First-principles data

Q: What does GGA-PBEsol give for ScZrRuGa (110) (space group P4mm, #99) (film thickness 4.6 Å)?
A: The γ_surf is 1.73 J/m2.

Task: estimate the MACE-MPA-0 (machine-learned potential) result for MnCo2Ni12 (space group C2/m, #12).
Answer: bulk modulus K 200 GPa

Task: estimate the GGA-PBEsol result for ordered SnSe0.5Te0.5 (space group I41/amd, #141).
Answer: formation energy -0.34 eV/atom

Q: What does r²SCAN give for TaSi2C3 (010) (space group Cmc21, #36) (film thickness 8.5 Å)?
A: The E_vac − E_F is 4.34 eV.

Task: estimate the GGA-PBEsol result for YAl3O6 (001) (space group C2/c, #15) (film thickness 10.2 Å).
Answer: E_vac − E_CBM 2.56 eV

Task: estimate the r2SCAN+SOC result for a neutral B interstitial defect in Au2Cu4Sn3Bi3 (space group P3m1, #156) (36-atom host supercell, chemical potentials taken from the elemental phases) (remark: doubtful).
Answer: energy of formation 2.38 eV

Q: What does GGA-PBEsol give for a neutral Sb vacancy defect (next to 3 Ga and 1 In) in In2Ga3PSb4 (space group Cm, #8) (calculated in a cell of 30 atoms) (remark: doubtful: the moment doesn't fit the electron count, so bands are partly filled on this k-mesh)?
A: The total spin moment per cell is 0.555 Bohr magnetons and the maximum local spin moment is 0.064 Bohr magnetons.

Q: What does HSE give for NbV2 (space group P63/mmc)?
A: The density of states within about 0.4 eV of the Fermi energy is 0.711 states/eV per atom.

In the lab, Mn3Si (Fm-3m) shows an ordered moment of 1.7 μB (DO3, for Mn, B site, neutron diffraction).
Task: estimate the PBEsol+SOC result for trimanganese silicide (space group Fm-3m, #225) (remark: doubtful).
Answer: density of states within about 0.4 eV of the Fermi energy 0.966 states/eV per atom, maximum local spin moment 2.233 Bohr magnetons and magnitude of the largest atomic orbital magnetic moment 0.015 Bohr magnetons

Q: What does r2SCAN+rVV10 give for a neutral Co vacancy defect (next to 4 Al and 4 Hf) in HfCo3Al2 (space group P-3m1, #164) (calculated in a cell of 36 atoms) (remark: doubtful)?
A: The density of states within about 0.4 eV of the Fermi energy is 0.387 states/eV per atom, the spin polarization around the Fermi energy is 34.87 %, the total spin moment per cell is 4.465 Bohr magnetons and the maximum local spin moment is 1.087 Bohr magnetons.

Task: estimate the PET-MAD-S 1.6 (machine-learned potential) result for TaMo2N3 (space group P-31m).
Answer: volume per atom 10.3 Å³/atom

Task: estimate the r²SCAN result for Ga3PAs2 (010) (space group Cc, #9) (film thickness 17.8 Å).
Answer: γ_surf 0.82 J/m2